r2SCAN+rVV10 run on rhombohedral BiLi2NaCl6 (R-3) finished: mass density = 3.18 g/cc, energy relative to competing phases = 29 meV atom⁻¹, cohesive energy (E_coh) = 3.22 eV/atom
r2SCAN+D4 run on monoclinic ZrNF (zirconium nitride fluoride) (P21/c) finished: mass density = 5.46 g/cc, energy relative to competing phases = -95 meV atom⁻¹
r2SCAN+rVV10 run on Zr9Pb2C8 (R-3m) finished: mass density = 7.78 g/cc, energy relative to competing phases = 37 meV atom⁻¹, cohesive energy (E_coh) = 7.31 eV/atom, total density of states (TDOS) at EF = 0.29 per eV per atom
r2SCAN run on CsAu (Fm-3m) finished: mass density = 5.69 g/cc, energy relative to competing phases = 64 meV atom⁻¹, cohesive energy (E_coh) = 2.35 eV/atom; vs measured: CsAu (CsCl type, Pm-3m): density 7.065 g/cm³
r2SCAN run on Zr2Ga (I4/mcm) finished: mass density = 6.86 g/cc, energy relative to competing phases = -13 meV atom⁻¹, cohesive energy (E_coh) = 5.27 eV/atom, total density of states (TDOS) at EF = 0.85 per eV per atom
r2SCAN run on HfAs2 (Pnma) finished: mass density = 9.67 g/cc, energy relative to competing phases = -29 meV atom⁻¹, cohesive energy (E_coh) = 4.88 eV/atom, total density of states (TDOS) at EF = 0.09 per eV per atom
PBE run on hexagonal Ir2Y2I (P-6m2) finished: mass density = 8.42 g/cc, energy relative to competing phases = 81 meV atom⁻¹, cohesive energy (E_coh) = 5.76 eV/atom, total density of states (TDOS) at EF = 0.72 per eV per atom
r2SCAN+rVV10 run on CsCdPO4 (I-4) finished: mass density = 4.03 g/cc, energy relative to competing phases = 75 meV atom⁻¹, cohesive energy (E_coh) = 4.60 eV/atom
r2SCAN run on monoclinic TcW3GeAs5 (Cm) finished: mass density = 10.55 g/cc, energy relative to competing phases = -8 meV atom⁻¹, cohesive energy (E_coh) = 4.99 eV/atom, total density of states (TDOS) at EF = 0.17 per eV per atom
r2SCAN+rVV10 run on cubic Li3P (trilithium phosphide) (Fm-3m) finished: mass density = 1.66 g/cc, energy relative to competing phases = 33 meV atom⁻¹, cohesive energy (E_coh) = 2.86 eV/atom; vs measured: Li3P (Na3As type, P63/mmc): density 1.43 g/cm³ (298 K)
r2SCAN run on trigonal MgYGeI (P3m1) finished: mass density = 4.09 g/cc, cohesive energy (E_coh) = 3.53 eV/atom
r2SCAN+rVV10 run on palmierite-type strontium orthovanadate finished: mass density = 4.54 g/cc, energy relative to competing phases = -109 meV atom⁻¹, cohesive energy (E_coh) = 6.14 eV/atom
r2SCAN run on CrB-type YSi (Cmcm) finished: mass density = 4.47 g/cc, cohesive energy (E_coh) = 5.30 eV/atom, total density of states (TDOS) at EF = 0.472 per eV per atom; vs measured: density 4.53 g/cm³ (X-ray)
PBE run on orthorhombic Tc4AcSi2 (Cmmm) finished: mass density = 8.93 g/cc, energy relative to competing phases = -120 meV atom⁻¹, cohesive energy (E_coh) = 6.21 eV/atom, total density of states (TDOS) at EF = 0.82 per eV per atom
r2SCAN run on hexagonal Ba3Te2O9 (P63/mmc) finished: mass density = 6.27 g/cc, cohesive energy (E_coh) = 4.74 eV/atom
r2SCAN+rVV10 run on Al4GeAs2I2 (I-4m2) finished: mass density = 3.89 g/cc, energy relative to competing phases = 87 meV atom⁻¹, cohesive energy (E_coh) = 3.52 eV/atom